Simulation summary

According to HSE06, the (001) surface plane of Nb4Ti (C2/m) (thickness t = 8.3 Å) (remark: doubtful: it includes the strain energy of another functional's geometry) has a specific surface energy of 2.59 J/m2. According to vdW-DF-C09, a Cd(In) center (site 2 of 2) in In3AgTi12 (P4/mmm) (1 of 6 replaced) (remark: doubtful: it includes the strain energy of another functional's geometry) has a substitutional energy of 0.54 eV. At the vdW-DF-cx level, a Pt(Fe) center in FeTa4P (P4/mcc) (1 of 4 replaced) shows a density of electronic states g(E) within roughly 0.4 eV on either side of the Fermi level of 0.811 states/eV per atom. At the r2SCAN+SOC level, the (100) surface plane of Sn2Ru2Mg (P4/mbm) (thickness t = 7.4 Å) shows a work function φ of 4.46 eV. According to HSE06, Hf4C3Sb (P63/mmc) (remark: doubtful) has a density of electronic states g(E) within roughly 0.4 eV on either side of the Fermi level of 0.294 states/eV per atom. At the r²SCAN level, a Te(Br) center (2-fold site) in CdInBr3 (Pnma) (1 of 24 replaced) shows a net magnetic moment of the simulation cell (spin only) of 1 μB and a largest local magnetic moment (spin contribution) of 0.266 μB. According to LDA, InGeTe3 (R-3) has an electron effective mass of 0.08 mₑ. At the r2SCAN+rVV10 level, the (010) surface plane of ZrTl2Se3 (P2_1/m) (thickness t = 8.0 Å) shows a calculated bandgap energy of 2.13 eV.